Calculated properties

* Mn4RuGe (Cmmm): MACE-MPA-0 (machine-learned potential) (remark: without LO-TO splitting) top optical phonon 219 cm⁻¹
* antiperovskite Sr3SnO (Pm-3m, cubic), ε_biax = -2% in the (001) plane: GGA-PBEsol energy relative to the unstrained cell 7.503 meV/atom, mean in-plane stress, positive in tension -2.394 GPa
* rhombohedral PdCo3GeSi3 (R3, rhombohedral): PET-OMat-S (machine-learned potential) elastic constant C44 70.10 GPa, Poisson's ratio (Hill average) 0.325, longitudinal speed of sound in a polycrystal 6.069 km/s, transverse speed of sound in a polycrystal 3.090 km/s, elastic Debye temperature 449.0 K
* trigonal Cu3In2 (P-3m1, trigonal): MACE-MPA-0 (machine-learned potential) volume 17.3 Å³ per atom
* tetragonal SmNiRuGe2 (I-4m2, tetragonal), pressurized to 1.5 GPa: PBEsol+U net moment 1.21 μB per atom
* Cu2SnSb (P-6m2): r²SCAN (remark: doubtful) mean Fermi velocity 8.782 10⁵ m/s
* orthorhombic Ta2RuPt (Cmmm, orthorhombic), -1.6% strain applied along the [001] axis: r²SCAN lattice constant a 7.596 Å, lattice constant b 8.193 Å, lattice constant c 4.106 Å, density 17.11 g/cm³, mean distance to the nearest neighbour 2.726 Å, shortest distance from Pt to its first shell of neighbours 2.793 Å
* rhombohedral CuIn2Bi (R3m, rhombohedral), ε_biax = -1.2% in the (0001) plane: GGA-PBEsol volume 23.9 Å³ per atom
* WMoSSe3 (Pm), -1.6% uniaxial strain along [010]: GFN1-xTB (tight binding) (remark: doubtful: it relaxed to a cell whose proportions differ from the given one's by over 8%) hole mass (harmonic mean over directions) 1.151 m_e, energy relative to the unstrained cell 2.423 meV/atom, uniaxial stress, positive in tension -2.645 GPa
* monoclinic RhZn13 (C2/m, monoclinic): vdW-DF-cx density of states within about 0.4 eV of the Fermi level 0.207 states/eV per atom
* rhombohedral AgInSeTe (R3m, rhombohedral), ε_biax = -1.2% in the (0001) plane: r²SCAN strain normal to the (0001) plane 1.222 %
* trigonal TiAgAl3 (P3m1, trigonal), pressurized to 15 GPa: PET-MAD-S 1.6 (machine-learned potential) volume 15.9 Å³ per atom